According to PBE, PdTeSe (No. 14) (uniaxial strain ε = +0.8% along [001]) has a density of states within about 0.4 eV of the Fermi energy of 0.570 states/eV per atom, an energy relative to the unstrained structure of 0.120 meV atom⁻¹ and a longitudinal stress in uniaxial tension (+) or compression (−) of 0.243 GPa.
According to LDA, AgInPBr (No. 10) (at 1.5 GPa) has a density of states within about 0.4 eV of the Fermi energy of 0.285 states/eV per atom.
At the PBE level, HfTa2NbO8 (Imm2) (+1.6% biaxial strain in the (100) plane) shows a density of states within about 0.4 eV of the Fermi energy of 0.384 states/eV per atom, an energy relative to the unstrained structure of 9.304 meV atom⁻¹ and a mean biaxial stress (tension positive) of 7.557 GPa.
According to PBE, Ge3Si5C4 (No. 6) (-2.4% equibiaxial strain in (100)) has a density of states within about 0.4 eV of the Fermi energy of 0.189 states/eV per atom and a mean biaxial stress (tension positive) of -4.766 GPa.